DFT results

## Li6Be3Si2Ge (Imm2, No. 44)
WC results
remark: doubtful: it includes the strain energy of another functional's geometry
ΔE_mix vs. F-43m Li2BeSi and F-43m Li2BeGe: 0.022 meV per atom